Calculations on Cd2Hg2ZnS5 (Imm2, #44) with r²SCAN yield a crystallographic density Dx of 5.805 g cm⁻³, an average nearest-neighbor distance of 2.493 angstrom, a length of lattice vector a of 4.078 angstrom, a length of lattice vector b of 4.081 angstrom, a c of 29.28 angstrom and a S-site bond length averaged over the 4 nearest neighbours of 2.513 angstrom.

With r²SCAN, we obtain for Bi3O4Cl (P4/mmm, #123) a crystallographic density Dx of 8.611 g cm⁻³, an average nearest-neighbor distance of 2.414 angstrom, a length of lattice vector a of 3.921 angstrom, a c of 9.109 angstrom and a Cl-site bond length averaged over the 20 nearest neighbours of 3.603 angstrom.

With r²SCAN, we obtain for diamond cubic elemental tin ((110)-plane biaxial strain: +0.5%) a crystallographic density Dx of 5.531 g cm⁻³, an average nearest-neighbor distance of 2.847 angstrom, a minimum first-shell distance around Sn of 2.847 angstrom, a maximum first-shell bond length around tin of 2.853 angstrom and a strain component in the direction normal to (110) of -0.304 %. In experiments on unstrained Sn (α (gray), Fd-3m), the density is 5.77 g/cm³ (293 K).

With r²SCAN, we obtain for Au2In3Sb (P-4m2) a crystallographic density Dx of 9.724 g cm⁻³, an average nearest-neighbor distance of 2.868 angstrom, a length of lattice vector a of 4.698 angstrom, a c of 6.655 angstrom and a Sb-site bond length averaged over the 4 nearest neighbours of 2.911 angstrom.